Computed values

[r²SCAN ΔSCF on r²SCAN+rVV10 geometries] adsorbate-free Cu(111), surface Cu atom (bonded to H and 9 Cu, and to C of the adsorbate; 0.4 Å above the adsorbate-free surface's top heavy atom) beside the adsorbed product of the step C5H5* → C5H4* + H* (earlier: Cp is adsorbed alone), coverage 1.14 × 10¹⁴ cm⁻² (remark: its lab check passed, but had no case like this; the product may have lower forms): Cu 2p3/2 BE (vs. EF, one-point calibration to experiment) = 932.58 eV, EB(Cu 2p3/2) − EB(substrate Cu 2p3/2) = -0.23 eV, Cu 2p3/2 BE shift from the substrate line (initial-state part only) = -0.02 eV, ΔBE_final(Cu 2p3/2) vs. substrate peak = -0.21 eV
[PBEsol ΔSCF on r²SCAN+rVV10 geometries] bare Cu2O(111), surface Cu atom (bonded to O, and to O of the adsorbate; 0.6 Å below the adsorbate-free surface's top heavy atom; one of 2 alike) beside reacted hexafluoroacetylacetone (enol) (split into C5HF6O2 (on Cu) and H (on O)), coverage 0.81 per nm² (remark: its lab check passed, but had no case like this; another termination may be more stable; the surface is metastable, as it has a lower form; includes a rearrangement of the slab; its calibration, in a metal, may not carry over; other products may be lower; less sure for a transition metal in a compound): EB(Cu 2p3/2) (adsorbate-free surface E_vac = 0, calibrated to one experimental line) = 937.63 eV